First-principles data

Compound	Symmetry	System	Method	Result
ordered HfS0.5Se1.5	P2_1/m	-	rVV10	heat of formation -1.38 eV atom⁻¹
Mg5Si3	Fmmm	Ge substituting for Si (5-fold site), 1 in 12	HSE	energy of substitution -0.21 eV